Calculated properties

Q: What does r²SCAN + defect scattering theory give for titanium disilicide in Fddd, orthorhombic (a shortest, b intermediate, c longest) (remark: not checked against measurements; a host atom left its site as it relaxed; another form has nearly the same energy)?
A: The residual resistivity per at.% excess Si (dilute limit, Si interstitials as the compensating defect) is 26.5 uOhm cm.

Task: estimate the r²SCAN + a Boltzmann-Landauer line model result for a polycrystalline MnP-type NiSi interconnect line with no liner (trench aspect ratio (depth:width) of 2, 295 K, walls fully diffuse, grain size = linewidth) (remark: not checked against measurements; some of the line model's inputs missed their lab checks; the grain boundaries' resistance may not be converged; the grain boundaries' resistance may depend on the cell).
Answer: ρ_total at 8 nm trench width 47.6 uOhm cm, ρ_total at 10 nm trench width 39.8 uOhm cm, ρ_total at 15 nm trench width 29.5 uOhm cm, ρ_total at 20 nm trench width 24.3 uOhm cm and ρ_total at 50 nm trench width 15.1 uOhm cm

Task: estimate the r²SCAN+rVV10 result for La–Ge co-doped polar o-phase Hf0.5Zr0.5O2 (Pca2_1) with La on 12.5% and Ge on 6.25% of cation sites, compensated by vacancies on 3.12% of O sites (fully relaxed Hf13Zr13La4Ge2O62 supercell, one special quasi-random structure).
Answer: mean Bader charge on La atoms 2.16 e, mean Bader charge on Hf atoms 2.72 e, mean Bader charge on Zr atoms 2.67 e, mean Bader charge on Ge atoms 2.48 e and mean Bader charge on O atoms -1.35 e

Task: estimate the ωB97M-V/C-PCM//B3LYP-D4 result for H3O⁺ attack on Si(SiH3)2(OH)-SiH3 (a molecular model of silicon) in water with hydrolysis of the Si–Si bond (adduct-free direct pathway, 1 M etchant, 3 added explicit waters) (remark: this method missed its lab check; probably too high, as the hydronium must stay beside the bond).
Answer: Gibbs free energy of activation ΔG‡ at 25 °C for the greatest climb from the reactants or any previously reached minimum 185.2 kJ/mol and log10(k_Eyring/s⁻¹) per bond at 25 °C with 1 mol/L etchant -19.7